Computed values

1. adsorbate-free W(110), surface W atom (bonded to H and 10 W, and to Si of the adsorbate; level with the adsorbate-free surface's top heavy atom; one of 2 alike) beside reacted SiH2(NEt2)2 (split into C8H21N2Si (on W) and H (on W)), adsorbate coverage of 0.67 per nm²: r2SCAN+rVV10 (remark: other products may be lower) interatomic distance between bonded W and H atoms 1.84 Å, W-W bond length (min) 2.71 Å, longest W-W bond distance 3.20 Å, tungsten–silicon bond distance to the adsorbate 2.52 Å